Simulation summary

Formula  Case  Functional  Remark  Result
N replacing O near the interface of an amorphous Al2O3 layer on amorphous InGaZn4O7  a-Al2O3 side, 0.3 Å from interface 1, local coordination 1 Al + 1 Ga + 2 Zn  HSE06  one site in one model; a metastable level; includes a wider rearrangement of the stack; this method missed its lab check  thermodynamic transition level ε(0/-1) relative to the valence band maximum of amorphous InGaZn4O7 1.22 eV; trap depth below the conduction band of amorphous InGaZn4O7, 0/-1 transition 1.25 eV; thermodynamic transition level ε(0/-1) relative to the valence band maximum of amorphous Al2O3 1.09 eV; trap depth below the conduction band of amorphous Al2O3, 0/-1 transition 4.34 eV
vacant O site near the boundary between non-crystalline HfO2 and non-crystalline InGaZn4O7  depth in a-InGaZn4O7 = 2.7 Å, relative to interface 1  r2SCAN  one site in one model; one charge is only metastable; includes a wider rearrangement of the stack; an unsure charge correction; a lower structure may be missing; the same calculation in HSE06 missed its lab check  thermodynamic transition level ε(+2/+1) relative to the valence band maximum of amorphous InGaZn4O7 3.49 eV; thermodynamic transition level ε(+2/0) relative to the valence band maximum of amorphous InGaZn4O7 2.38 eV